* C40 VSi2 (space group P6422): GGA-PBE density of states within about 0.2 eV of the Fermi level 0.588 states/eV per atom
* CsCl-type cobalt monoaluminide, -1.5% equibiaxial strain in (001), other strain components zero: WC density of states within about 0.2 eV of the Fermi level 0.383 states/eV per atom, mean Fermi velocity 3.028 10⁵ m/s
* luzonite AlGa3As4: GGA-PBEsol bulk modulus 70 GPa
* dipotassium tetrabromopalladate (space group P4/mmm), under uniaxial strain of +3% in the [001] direction: LDA mean electron mass 0.62 electron masses